DFT results

* initially unpassivated aluminum (111) surface with oxygen adsorbed to an areal density of 14.5 atoms/nm², 0.83 nm² cell: r²SCAN+rVV10 (remark: from a provisional projection) mean O-Al ICOHP (added O bonded to 3 Al, in an fcc hollow) -5.57 eV, mean O-Al bond order ICOBI (added O bonded to 3 Al, in an fcc hollow) 0.50